According to HSE06 on r2SCAN geometries, a Zn atom (bonded to 4 O; 3.07 Å from the defect) at an O vacancy holding two H (charge +2; as one H on metal and a hydroxyl; the missing O was bonded to 1 In, 1 Ga and 2 Zn; nearest metals Ga at 1.7 Å, Zn at 2.1 Å, Zn at 2.3 Å, In at 2.8 Å and Ga at 3.5 Å) in amorphous In-Ga-Zn oxide (In:Ga:Zn = 1:3:2) (remark: such values missed their lab check; a learned potential made the glass) has a ⁶⁷Zn quadrupolar coupling constant C_Q of 33.3 MHz. According to ωB97X-D3(BJ), gaseous H2O⁺ (doublet, cation of: water) has a zero-point energy of 0.510 eV.